Calculated properties

1. BaS(100) (Fm3̄m) deposited on Ag₂GeO₃(001) (P2₁2₁2₁): r²SCAN+rVV10 work of separation 1.21 J/m², shortest distance across 2.41 Å, interface dipole -2.01 eV